formula & symmetry & method & magnetization M [μ_B/atom] \\
\hline
K1 Li2 P2 Th1 & P-3m1, no. 164 & r2SCAN+rVV10 & 0.00 \\